DFT results

compound; space group; case; method; remark; result; lab value
Ga3AlP4; Pmm2; point defect V_Al^{0}, 32-atom cell; DFT-LDA; doubtful: the moment doesn't fit the electron count, so bands are partly filled on this k-mesh; "net spin magnetization integrated over the cell 1.782 μ_B; maximum site-projected spin moment 0.272 μ_B"; -
GaAs; -; -; HSE06@PBE; -; computed min. direct gap 1.233 eV; band gap = 1.43 eV (zincblende)
SiGe3N4O2; P1; -; MACE-MPA-0+D3(BJ) (machine-learned potential); -; bulk elastic modulus 90 GPa; -
monoclinic CsHSO4; -; point defect F_O (site 3 of 4), 1 in 16; PBE+D3(BJ); -; "net spin magnetization integrated over the cell 1 μ_B; maximum site-projected spin moment 0.224 μ_B"; -
Ga4AlN5; I-4; point defect Se_N (next to 4 Ga), 1 in 15; DFT (PBEsol); -; "a-axis length 7.215 Å; unit-cell edge length c 4.556 Å; average distance from the dopant site to its 4 nearest neighbors 2.356 Å; volume change per atom 5.910 %"; -
MgZn4S5; R3m; -; PET-OMat-S (machine-learned potential); -; "VRH shear modulus G 30.06 GPa; Hill Young's modulus EH 78.30 GPa; stiffness matrix element C11 109.2 GPa; stiffness matrix element C12 49.00 GPa; stiffness matrix element C13 37.88 GPa; stiffness matrix element C33 126.5 GPa"; -
NaLiSe; F-43m; (110)-oriented surface, 9.2 Å film; DFT (PBE); doubtful: the cells may differ in a second way, such as a distortion that only some of them made, so their differences needn't come from the stated change; "⟨dNN⟩ 2.647 Å; slab thickness between the outermost nuclei 7.892 Å; separation of the closest pair of atoms 2.535 Å"; -
TaC; -; (110) film, about 8 Å thick; optB86b-vdW; doubtful; density of electronic states g(E) within roughly 0.2 eV on either side of the Fermi level 0.447 states/eV per atom; -
InAlAsP; P3m1; (11-20)-oriented surface, 6.2 Å film; r2SCAN meta-GGA; -; surface energy γ 0.74 J m⁻²; -
InSbSTe2; R3m; sheet, 1 layer; MS2; -; computed min. direct gap 0.945 eV; -
In2AlP2As; P3m1; (11-20)-oriented surface, 8.3 Å film; DFT-LDA; doubtful: it includes the strain energy of another functional's geometry; surface energy γ 0.73 J m⁻²; -
molysite (FeCl3); R-3; sheet, 3 layers; rev-vdW-DF2; not the ground state; net magnetic moment μ 1.25 Bohr magnetons per atom; -
FeSb2; -; thin (001)-oriented layer, about 8 Å thick, with Ni for the outermost Fe; DFT (PBE); -; net magnetic moment μ 0.25 Bohr magnetons per atom; -
SnSiO4; Pc; neutral O vacancy (site 2 of 4), 24-atom cell, from the pure elements; PBE+D3(BJ); doubtful: it includes the strain energy of another functional's geometry; formation enthalpy 4.84 eV; -
TaAsO5; C2/c; -; r2SCAN meta-GGA; -; average distance from As to its 4 nearest neighbors 1.686 Å; -
Hf3Zr5C2N6; Pm; -; revTPSS; doubtful: it includes the strain energy of another functional's geometry; enthalpy of formation -1.69 eV/atom; -